{"compound": "a-InGaZnO4 (low density, 5.24 g/cc)", "system": "Ga atom (bonded to 4 O at 1.79 to 1.91 Å), defect-free, quenched sample 8", "method": "r2SCAN", "remark": "such values missed their lab check; a learned potential made the glass", "C_Q(⁷¹Ga) [MHz]": -22.0, "η (EFG)": 0.53}
{"compound": "amorphous 1:3:2 indium-gallium-zinc oxide", "system": "Ga atom (bonded to 4 O; 2.97 Å from the defect) at interstitial H (charge +1; as a hydroxyl; nearest metals Zn at 2.5 Å, In at 2.5 Å, Ga at 2.5 Å, Zn at 2.6 Å and In at 2.7 Å)", "method": "r2SCAN", "remark": "such values missed their lab check; a learned potential made the glass", "C_Q(⁷¹Ga) [MHz]": 26.4, "η (EFG)": 0.16}
{"compound": "amorphous Ga2O3", "system": "Ga atom (bonded to 5 O; 3.37 Å from the defect) at an O vacancy holding one H (charge +1; as H on metal; the missing O was bonded to 3 Ga; nearest metals Ga at 1.7 Å, Ga at 2.5 Å, Ga at 2.6 Å, Ga at 3.6 Å and Ga at 3.6 Å)", "method": "r2SCAN", "remark": "such values missed their lab check; a learned potential made the glass; includes a lasting rearrangement of the glass", "C_Q(⁷¹Ga) [MHz]": -11.5, "η (EFG)": 0.64}
{"compound": "amorphous In-Ga-Zn oxide (In:Ga:Zn = 2:2:1)", "system": "Ga atom (bonded to 4 O; 2.45 Å from the defect) at interstitial H (charge -1; as H on metal; nearest metals In at 1.7 Å, Ga at 2.5 Å, Ga at 2.6 Å, Ga at 3.3 Å and Ga at 3.3 Å)", "method": "LAK on r2SCAN geometries", "remark": "such values missed their lab check; a learned potential made the glass; the structure isn't a minimum in HSE06; usually not the lowest form at this charge", "C_Q(⁷¹Ga) [MHz]": -25.2}
{"compound": "amorphous ternary oxide containing gallium and zinc in a mole ratio of 5 to 1", "system": "Ga atom (bonded to 5 O; 3.56 Å from the defect) at an O vacancy holding one H (charge -1; as H on metal; the missing O was bonded to 2 Ga and 1 Zn; nearest metals Ga at 1.2 Å, Ga at 1.8 Å, Zn at 2.5 Å, Ga at 3.3 Å and Ga at 3.3 Å)", "method": "LAK on r2SCAN geometries", "remark": "such values missed their lab check; a learned potential made the glass; metals trap two of the electrons, and in HSE06 such forms are almost never as stable as charge +1; the sign means little, as η is near 1", "C_Q(⁷¹Ga) [MHz]": -15.0}
{"compound": "amorphous 1:2:1 indium-gallium-zinc oxide", "system": "Ga atom (bonded to 4 O; 3.03 Å from the defect) at an O vacancy holding two H (charge +2; as one H on metal and a hydroxyl; the missing O was bonded to 1 In, 2 Ga and 1 Zn; nearest metals Zn at 1.8 Å, In at 2.0 Å, Ga at 2.4 Å, Ga at 2.8 Å and Ga at 3.2 Å)", "method": "LAK on r2SCAN geometries", "remark": "such values missed their lab check; a learned potential made the glass; includes a lasting rearrangement of the glass", "C_Q(⁷¹Ga) [MHz]": 15.2}
{"compound": "amorphous 1:4:1 indium-gallium-zinc oxide", "system": "Ga atom (bonded to 4 O; 2.87 Å from the defect) at interstitial H (charge -1; as H on metal; nearest metals Ga at 1.6 Å, Ga at 2.5 Å, In at 2.7 Å, Ga at 2.9 Å and Ga at 3.4 Å)", "method": "r2SCAN", "remark": "such values missed their lab check; a learned potential made the glass; usually not the lowest form at this charge", "C_Q(⁷¹Ga) [MHz]": -14.8, "η (EFG)": 0.82}
{"compound": "amorphous 1:1:2 indium-gallium-zinc oxide", "system": "Ga atom (bonded to 4 O; 3.85 Å from the defect) at an O vacancy (charge 0; the missing O was bonded to 1 In, 1 Ga and 2 Zn; nearest metals Zn at 1.6 Å, In at 1.9 Å, Zn at 2.3 Å, Ga at 2.5 Å and Zn at 3.2 Å)", "method": "r2SCAN", "remark": "such values missed their lab check; a learned potential made the glass; it may ionize in a larger cell; includes a lasting rearrangement of the glass", "C_Q(⁷¹Ga) [MHz]": 12.1, "η (EFG)": 0.18}